Ni₂Co₃Fe₅ in Cmmm, -1% biaxial strain in the (001) plane by SevenNet-l3i5 (machine-learned potential) => strain energy per atom 1.547 meV per atom, mean in-plane normal stress in the tension-positive convention -2.276 GPa
MoW in Cmmm by SCAN => volume 15.6 Å^3/atom
Cu₂CdO₃ in P3m1 by RPBE => formation enthalpy -0.46 eV/atom
Cd₅MgSe₃Te₃ in P3m1, -1% uniaxial strain along [0001] by DFT (PBEsol) => effective mass of electrons 0.07 mₑ